First-principles data

RPBE//rev-vdW-DF2 gives Mo(PF$_{3}$)$_{6}$_ads → Mo(PF$_{3}$)$_{5}$_ads + PF$_{3}$_ads on the Mo(110) slab (areal density of preadsorbed PF$_{3}$ = 1.7 nm⁻²) (supercell area of 1.75 nm²) (remark: a lower path, on which other bonds change too, may exist; only an estimate, as no saddle converged) a saddle-point energy with respect to the gaseous reactant of 2.79 eV. optB88-vdW//rev-vdW-DF2 gives Ru(dmpd)2* → Ru(CH$_{3}$C(CH)CHC(CH$_{2}$)CH$_{3}$)(dmpd)* + H* on Ru(0001) with 7.5 CO nm⁻² preadsorbed (1.59 nm² cell, dmpd: 2,4-dimethylpentadienyl) (remark: the same calculation in rev-vdW-DF2 missed its lab check on clean surfaces' barriers; any barrier to entering the layer is left out) a saddle-point energy with respect to the gaseous reactant of -0.51 eV. RPBE//rev-vdW-DF2 gives Ir(acac)(CO)$_{2}$* → Ir(acac)(CO)* + CO* on Ir(111) with 5.0 C$_{2}$H$_{5}$ nm⁻² preadsorbed (1.61 nm² cell, acac: acetylacetonate) a saddle-point energy with respect to the gaseous reactant of 1.99 eV and a ΔΔE_TS (covered − clean, each vs. gas phase) of 2.17 eV.